TiNbGe (I4/mmm, No. 139), W substituting for Nb, 1 in 10 | r2SCAN | density of electronic states g(E) within roughly 0.4 eV on either side of the Fermi level: 0.531 states/eV per atom
La6Sn2NO (Fm-3m, No. 225), Al substituting for Sn, 1 in 8 | PBEsol | density of electronic states g(E) within roughly 0.4 eV on either side of the Fermi level: 0.729 states/eV per atom